Computed values

| Compound | Symmetry | Method | Theoretical band gap Eg [eV] |
|---|---|---|---|
| Ti2VSb | Ama2 | r2SCAN | 0.00 |
| KSnI2Br | P21/m | r2SCAN+rVV10 | 2.40 |
| AlCl4Li | P21/c, monoclinic | HSE06 | 7.08 |
| AgBrOPb | P4/nmm, tetragonal | GW (G0W0 from r2SCAN) | 1.52 |
| Ba12Ga7O | R-3, rhombohedral | r2SCAN | 0.00 |
| HfO5SiSr | C2/c, monoclinic | HSE06 | 6.47 |
| BO8RbSi3 | C2, monoclinic | HSE06 | 7.04 |
| FrNpSe2 | P63/mmc, hexagonal | HSE06 | 1.53 |
| Br8Cs3MgNa3 | R-3m, rhombohedral | r2SCAN+rVV10 | 4.46 |
| Zn4In2Ga5 | P-1 | r2SCAN | 0.00 |
| AlF4Rb | P4/mbm, tetragonal | HSE06 | 9.52 |
| F2FrI | R-3m, rhombohedral | HSE06 | 3.93 |
| LaN2 | C2/c, monoclinic | HSE06 | 0.00 |
| Sr6Si2NBr | Fm-3m | r2SCAN+rVV10 | 0.30 |
| CrCuFeSe4 | P4122, tetragonal | HSE06 | 0.00 |
| AgCaSnSr | F-43m, cubic | r2SCAN | 0.00 |